Calculated properties

| crystal | symmetry | system | functional | remark | result |
|---|---|---|---|---|---|
| monoclinic HfO<sub>2</sub> | - | complex formed by hafnium-site silicon and hafnium-site tin, lowest formation energy configuration for each q | HSE06 hybrid DFT | the supercell may bias an open shell's anisotropy; not checked against measurements | change in charged-state formation energy at E<sub>F</sub> = VBM, q = +1, hydrostatic ΔV/V = -1.5% 57 meV; change in charged-state formation energy at E<sub>F</sub> = VBM, q = +1, hydrostatic ΔV/V = +1.5% -94 meV; ΔE<sub>form</sub> (-2% biaxial strain, (001) plane, q = +1, E<sub>F</sub> at VBM) -424 meV; ΔE<sub>form</sub> (+2% biaxial strain, (001) plane, q = +1, E<sub>F</sub> at VBM) 63 meV; strain-induced shift in formation energy for charge state q = +1 with E<sub>F</sub> at the valence band maximum, uniaxial stress along [100], ε = -1% -50 meV; strain-induced shift in formation energy for charge state q = +1 with E<sub>F</sub> at the valence band maximum, uniaxial stress along [100], ε = +1% 43 meV |
| sapphire (Al<sub>2</sub>O<sub>3</sub>) | - | complex formed by aluminum-site magnesium and oxygen-site nitrogen, lowest formation energy configuration for each q | HSE06 hybrid DFT | the supercell may bias an open shell's anisotropy; not checked against measurements | change in charged-state formation energy at E<sub>F</sub> = VBM, q = -1, hydrostatic ΔV/V = -1.5% 171 meV; change in charged-state formation energy at E<sub>F</sub> = VBM, q = -1, hydrostatic ΔV/V = +1.5% -170 meV; ΔE<sub>form</sub> (-2% biaxial strain, (001) plane, q = -1, E<sub>F</sub> at VBM) 320 meV; ΔE<sub>form</sub> (+2% biaxial strain, (001) plane, q = -1, E<sub>F</sub> at VBM) -553 meV; change in defect formation energy at -1% strain under uniaxial stress along [100] for charge state -1, most favorable orientation, Fermi level at the VBM 46 meV; change in defect formation energy at +1% strain under uniaxial stress along [100] for charge state -1, most favorable orientation, Fermi level at the VBM -108 meV |
| 4H-SiC | P63mc | Be on Si's site next to interstitial O, in its lowest form at each charge | HSE06 hybrid DFT | not checked against measurements | change in charged-state formation energy at E<sub>F</sub> = VBM, q = -2, hydrostatic ΔV/V = -1.5% 167 meV; change in charged-state formation energy at E<sub>F</sub> = VBM, q = -2, hydrostatic ΔV/V = +1.5% -168 meV; ΔE<sub>form</sub> (-2% biaxial strain, (001) plane, q = -2, E<sub>F</sub> at VBM) -36 meV; ΔE<sub>form</sub> (+2% biaxial strain, (001) plane, q = -2, E<sub>F</sub> at VBM) -378 meV; change in defect formation energy at -1% strain under uniaxial stress along [100] for charge state -2, most favorable orientation, Fermi level at the VBM -141 meV; change in defect formation energy at +1% strain under uniaxial stress along [100] for charge state -2, most favorable orientation, Fermi level at the VBM -125 meV |
| C | Fd-3m | complex formed by a substitutional beryllium dopant and a substitutional magnesium dopant, lowest formation energy configuration for each q | HSE06 hybrid DFT | - | change in charged-state formation energy at E<sub>F</sub> = VBM, q = -2, hydrostatic ΔV/V = -1.5% 498 meV; change in charged-state formation energy at E<sub>F</sub> = VBM, q = -2, hydrostatic ΔV/V = +1.5% -496 meV; strain-induced change in formation energy of the defect in charge state -2 with the Fermi level at the valence band maximum, most favourable orientation, (001) biaxial strain of -2% 842 meV; strain-induced change in formation energy of the defect in charge state -2 with the Fermi level at the valence band maximum, most favourable orientation, (001) biaxial strain of +2% -1707 meV; change in defect formation energy at -1% strain under uniaxial stress along [110] for charge state -2, most favorable orientation, Fermi level at the VBM 97 meV; change in defect formation energy at +1% strain under uniaxial stress along [110] for charge state -2, most favorable orientation, Fermi level at the VBM -497 meV |
| beta-Ga<sub>2</sub>O<sub>3</sub> | C2/m | complex formed by oxygen-site sulfur and gallium-site zinc, lowest formation energy configuration for each q | HSE06 hybrid DFT | not checked against measurements | change in charged-state formation energy at E<sub>F</sub> = VBM, q = +1, hydrostatic ΔV/V = -1.5% 214 meV; change in charged-state formation energy at E<sub>F</sub> = VBM, q = +1, hydrostatic ΔV/V = +1.5% -215 meV; ΔE<sub>form</sub> (-2% biaxial strain, (001) plane, q = +1, E<sub>F</sub> at VBM) 276 meV; ΔE<sub>form</sub> (+2% biaxial strain, (001) plane, q = +1, E<sub>F</sub> at VBM) -187 meV; strain-induced shift in formation energy for charge state q = +1 with E<sub>F</sub> at the valence band maximum, uniaxial stress along [100], ε = -1% -17 meV; strain-induced shift in formation energy for charge state q = +1 with E<sub>F</sub> at the valence band maximum, uniaxial stress along [100], ε = +1% 19 meV |